r²SCAN0 run on helvine (Be3Mn4Si3O12S) finished: bulk elastic modulus = 128 GPa [observed: bulk modulus 111 GPa (helvite, single crystal, single-crystal compression)]